According to r²SCAN, hafnium germanide (Hf3Ge2) [P4/mbm, no. 127] has a crystallographic density D_x of 12.06 g/cm^3, a ΔE vs. competing phases of -15 meV atom⁻¹, an atomization energy per atom of 6.13 eV per atom and a density of states at the Fermi level of 0.61 per eV per atom. At the r2SCAN+rVV10 level, indium titanium sulfide (In2TiS2) [P-3m1, no. 164] shows a hyperbolic window width ΔE of 0.37 eV, a C* of 5, a CIELAB lightness of 85, a redness (a*) of -2, a b* (yellowness/blueness) of 4 and a minimum plasma energy over polarizations of 3.91 eV.